{"formula": "ZrIrPdAl", "sg": "F-43m", "xc": "r2SCAN meta-GGA", "lattice constant a [angstrom]": 6.376}
{"formula": "Cs2RbAsF6", "sg": "Fm-3m", "case": "In substituting for As, 1 in 4", "xc": "r2SCAN meta-GGA", "lattice constant a [angstrom]": 9.440, "average of the 6 shortest interatomic distances from the doping site [angstrom]": 2.077, "atomic volume change ΔΩ/Ω0 [%]": 0.273}
{"formula": "tetragonal Pd2AuZn3", "sg": "P4/mmm, tetragonal", "case": "Ag_{Pd} defect, 12.5% Ag substitution", "xc": "r2SCAN meta-GGA", "lattice constant a [angstrom]": 2.984, "c [angstrom]": 9.874, "average of the 12 shortest interatomic distances from the doping site [angstrom]": 2.800, "atomic volume change ΔΩ/Ω0 [%]": 0.928}
{"formula": "Ni3Cu", "sg": "Pmm2", "case": "Co substituting for Ni (site 1 of 3), 1 in 24", "xc": "r2SCAN meta-GGA", "lattice constant a [angstrom]": 2.465, "lattice parameter b [angstrom]": 4.057, "c [angstrom]": 4.302, "average of the 12 shortest interatomic distances from the doping site [angstrom]": 2.477, "atomic volume change ΔΩ/Ω0 [%]": 0.147}
{"formula": "rhombohedral InGa2Al4N7", "sg": "R3m, rhombohedral", "xc": "r2SCAN meta-GGA", "lattice constant a [angstrom]": 3.173, "c [angstrom]": 54.84}
{"formula": "trigonal Ag5Pb2O6", "sg": "P-31m, trigonal", "case": "Cd_{Ag} defect (3-fold site), 1 in every 10 substituted", "xc": "r2SCAN meta-GGA", "lattice constant a [angstrom]": 5.958, "c [angstrom]": 6.491, "average of the 3 shortest interatomic distances from the doping site [angstrom]": 2.215, "atomic volume change ΔΩ/Ω0 [%]": 0.719}
{"formula": "tetragonal UFe2Si2", "sg": "I4/mmm, tetragonal", "xc": "DFT (PBEsol)", "lattice constant a [angstrom]": 3.903, "c [angstrom]": 9.152, "ρ_calc [g/cm³]": 9.666, "average distance from each atom to its closest neighbor [angstrom]": 2.393, "minimum distance between any two atoms [angstrom]": 2.239, "lab value": "a = 3.951, c = 9.53 Å (ThCr2Si2 type)"}
{"formula": "InAlBAs3", "sg": "Pm", "xc": "HSE06 hybrid DFT", "lattice constant a [angstrom]": 6.801, "lattice parameter b [angstrom]": 3.866, "c [angstrom]": 9.637, "ρ_calc [g/cm³]": 4.945, "average distance from each atom to its closest neighbor [angstrom]": 2.262, "β (conventional cell) [°]": 90.34}